Calculated properties

r2SCAN on HSE06 geometries gives a boron–phosphorus defect pair (B_Si–P_Si) in α-quartz SiO₂ (space group P3₂21) (charge +1, spin 1/2, about C1 symmetry, nucleus: P with 4 O at 1.51 to 1.54 Å, part of the defect, 3.87 Å from the atom with the most spin) a N↑ − N↓ in the atom's Voronoi cell of -0.001 electrons.

r2SCAN on HSE06 geometries gives an oxygen–vacancy defect pair (O_C–V_Si) in 3C-SiC (3C polytype, charge +1, spin 3/2, about C3v symmetry, nucleus: Si with 4 C at 1.85 to 1.89 Å, 1.85 Å from the atom with the most spin, mean of 3 alike) (remark: a state with opposed spins is lower; not HSE06's ground state) a N↑ − N↓ in the atom's Voronoi cell of 0.006 electrons.

DD-PBE0 on HSE06 geometries predicts that the nickel interstitial in hexagonal GaN (charge +1, spin 1/2, about Cs symmetry, nucleus: Ga with 4 N at 1.90 to 2.04 Å and 1 Ni at 2.38 Å, 2.38 Å from the atom with the most spin) has a N↑ − N↓ in the atom's Voronoi cell of 0.000 electrons.

PBEsol on HSE06 geometries gives interstitial Ga in zinc-blende GaP (space group F-43m) (charge 0, spin 1/2, about Cs symmetry, nucleus: P with 4 Ga at 2.36 to 2.38 Å, 3.45 Å from the atom with the most spin, mean of 2 alike) (remark: this charge is never the stable one; the state is in doubt) a N↑ − N↓ in the atom's Voronoi cell of 0.019 electrons.

HSE06 predicts that a titanium–vacancy defect pair (Ti_Hf–V_O) in monoclinic HfO₂ (space group P2₁/c) (charge 0, spin 1, on the O site with 3 Hf at a mean 2.08 Å, about C1 symmetry, nucleus: Hf with 6 O at 2.03 to 2.16 Å, 4.08 Å from the atom with the most spin) has a N↑ − N↓ in the atom's Voronoi cell of 0.146 electrons, an atomic s spin population ρs (PAW sphere) of 0.002 electrons, a PAW-sphere p spin population of the atom of 0.004 electrons and a d-projected spin magnetization within the atom's PAW sphere of 0.048 electrons.

PBEsol on HSE06 geometries gives a titanium–hydrogen defect pair (Ti_Si–Hᵢ) in β-Si₃N₄ (charge 0, spin 1/2, about Cs symmetry, nucleus: Ti with 5 N at 1.91 to 2.54 Å and 1 H at 2.32 Å, part of the defect and with the most spin) a N↑ − N↓ in the atom's Voronoi cell of 0.780 electrons.

DD-PBE0 on HSE06 geometries predicts that a nitrogen–silicon divacancy (V_N–V_Si) in Si₂N₂O (space group Cmc2₁) (charge 0, spin 1/2, about C1 symmetry, nucleus: Si with 1 O at 1.63 Å and 3 N at 1.72 to 1.73 Å, 3.71 Å from the atom with the most spin) has a N↑ − N↓ in the atom's Voronoi cell of 0.000 electrons.

r2SCAN on HSE06 geometries gives Au on Si's site next to interstitial H in diamond cubic Si (space group Fd-3m) (charge +1, spin 1/2, about C1 symmetry, nucleus: Si with 4 Si at 2.35 to 2.36 Å, 3.78 Å from the atom with the most spin) a N↑ − N↓ in the atom's Voronoi cell of 0.030 electrons.

PBEsol on HSE06 geometries predicts that a vacancy–fluorine defect pair (V_Ge–Fᵢ) in zincblende SiGe (space group F4̄3m) (an ordered alloy, charge -1, spin 1, about Cs symmetry, nucleus: Ge with 3 Si at 2.39 to 2.42 Å, with the most spin, mean of 3 alike) has a N↑ − N↓ in the atom's Voronoi cell of 0.236 electrons.

HSE06 predicts that a nitrogen–vacancy defect pair (N_As–V_As) in zincblende GaAs (space group F4̄3m) (charge 0, spin 1/2, about C1 symmetry, nucleus: Ga with 1 N at 2.07 Å and 2 As at 2.56 Å, with the most spin) (remark: this charge is never the stable one) has a N↑ − N↓ in the atom's Voronoi cell of 0.408 electrons, an atomic s spin population ρs (PAW sphere) of 0.148 electrons, a PAW-sphere p spin population of the atom of 0.146 electrons and a d-projected spin magnetization within the atom's PAW sphere of 0.006 electrons.

HSE06 gives Fe on Zr's site in monoclinic ZrO2 (space group P21/c) (charge +2, spin 3, about C1 symmetry, nucleus: Fe with 6 O at 1.80 to 2.21 Å, part of the defect and with the most spin) a N↑ − N↓ in the atom's Voronoi cell of 3.615 electrons, an atomic s spin population ρs (PAW sphere) of 0.023 electrons, a PAW-sphere p spin population of the atom of 0.023 electrons and a d-projected spin magnetization within the atom's PAW sphere of 3.538 electrons.

DD-PBE0 on HSE06 geometries predicts that a vacancy of O next to a vacancy of O in HfZrO4 (space group Pc) (polar orthorhombic phase, Hf and Zr in alternate (001) planes, charge -1, spin 1/2, on the O site with 2 Hf and 2 Zr at a mean 2.19 Å and the O site with 2 Hf and 2 Zr at a mean 2.19 Å, about C1 symmetry, nucleus: Zr with 6 O at 2.09 to 2.33 Å, 3.44 Å from the atom with the most spin) (remark: this charge is never the stable one) has a N↑ − N↓ in the atom's Voronoi cell of 0.055 electrons.

PBEsol on HSE06 geometries predicts that substitutional fluorine on the oxygen site in hexagonal La₂O₃ (charge 0, spin 1/2, on the O site with 6 La at a mean 2.73 Å, about C3v symmetry, nucleus: La with 7 O at 2.37 to 2.86 Å, with the most spin, mean of 3 alike) (remark: this charge is never the stable one; the defect's images may have set the spin's place) has a N↑ − N↓ in the atom's Voronoi cell of 0.086 electrons.

DD-PBE0 on HSE06 geometries gives a phosphorus-site vacancy in zincblende InP (charge +2, spin 1/2, about C3v symmetry, nucleus: In with 4 P at 2.55 to 2.59 Å, 3.98 Å from the atom with the most spin, mean of 6 alike) (remark: this charge is never the stable one) a N↑ − N↓ in the atom's Voronoi cell of 0.005 electrons.

DD-PBE0 on HSE06 geometries gives a vacancy of O next to a vacancy of O in HfSiO4 (space group I41/amd) (charge +1, spin 1/2, about C2v symmetry, nucleus: Si with 2 O at 1.66 Å, with the most spin) a N↑ − N↓ in the atom's Voronoi cell of 0.408 electrons.

r2SCAN on HSE06 geometries gives a fluorine–fluorine defect pair (F_O–Fᵢ) in c-In₂O₃ (charge +1, spin 1/2, about C1 symmetry, nucleus: F with 3 In at 2.16 to 2.31 Å, 1 O at 2.39 Å and 1 F at 2.41 Å, part of the defect, 2.39 Å from the atom with the most spin) a N↑ − N↓ in the atom's Voronoi cell of 0.032 electrons.

r2SCAN on HSE06 geometries predicts that substitutional copper in diamond (C) (charge -2, spin 1/2, about Cs symmetry, nucleus: C with 3 C at 1.48 to 1.50 Å and 1 Cu at 1.78 Å, 1.78 Å from the atom with the most spin, mean of 2 alike) has a N↑ − N↓ in the atom's Voronoi cell of 0.056 electrons.

r2SCAN on HSE06 geometries gives the nitrogen self-interstitial in cubic BN (charge +1, spin 1, about D2d symmetry, nucleus: N with 4 B at 1.52 to 1.58 Å, 2.25 Å from the atom with the most spin, mean of 8 alike) a N↑ − N↓ in the atom's Voronoi cell of 0.040 electrons.

PBEsol on HSE06 geometries predicts that substitutional magnesium on the tin site in rutile SnO₂ (space group P4₂/mnm) (charge +1, spin 3/2, about Cs symmetry, nucleus: Sn with 6 O at 2.02 to 2.08 Å, 4.26 Å from the atom with the most spin, mean of 2 alike) (remark: a lower, rearranged state exists; the ground state is unsure; not a gapped ground state in this method) has a N↑ − N↓ in the atom's Voronoi cell of -0.001 electrons.

DD-PBE0 on HSE06 geometries predicts that an oxygen divacancy (V_O–V_O) in cubic Y₂O₃ (charge -1, spin 1/2, about C2 symmetry, nucleus: Y with 6 O at 2.24 to 2.38 Å, 3.95 Å from the atom with the most spin, mean of 2 alike) has a N↑ − N↓ in the atom's Voronoi cell of 0.052 electrons.

PBEsol on HSE06 geometries predicts that substitutional iron on the aluminum site in α-Al₂O₃ (space group R3̄c) (charge 0, spin 5/2, about C3 symmetry, nucleus: Al with 6 O at 1.85 to 1.98 Å, 3.47 Å from the atom with the most spin, mean of 3 alike) has a N↑ − N↓ in the atom's Voronoi cell of 0.005 electrons.

DD-PBE0 on HSE06 geometries gives a monovacancy in diamond-cubic Ge (at the measured lattice, charge -1, spin 1/2, about Cs symmetry, nucleus: Ge with 4 Ge at 2.46 to 2.53 Å, 5.75 Å from the atom with the most spin) (remark: probably depends on the cell's size; sensitive to the k-mesh) a N↑ − N↓ in the atom's Voronoi cell of 0.028 electrons.